Computed values

| Crystal | System | Method | Remark | Quadrupole coupling C_Q of ²H [MHz] | Field-gradient asymmetry η |
|---|---|---|---|---|---|
| amorphous oxide of In and Zn in the atomic ratio 1:3 | H atom (neighbours Zn at 1.62 Å (which has 3 O), Zn at 1.93 Å (4 O), In at 2.22 Å (5 O); nearest O at 2.37 and 2.77 Å) at interstitial H (charge -1; as H on metal; nearest metals Zn at 1.6 Å, Zn at 1.9 Å, In at 2.2 Å, Zn at 3.0 Å and Zn at 3.1 Å) | HSE06 on r2SCAN geometries | such values missed their lab check, which had only other elements; a learned potential made the glass; usually not the lowest form at this charge | 0.060 | 0.45 |
| amorphous oxide of Ga and Zn in the atomic ratio 5:1 | H atom (neighbours Ga at 1.55 Å (which has 3 O); nearest O at 2.56 and 2.57 Å) at interstitial H (charge -1; as H on metal; nearest metals Ga at 1.5 Å, Ga at 2.5 Å, Ga at 2.8 Å, Ga at 2.9 Å and Ga at 2.9 Å) | HSE06 on r2SCAN geometries | such values missed their lab check, which had only other elements; a learned potential made the glass; usually not the lowest form at this charge; includes a lasting rearrangement of the glass | 0.084 | 0.05 |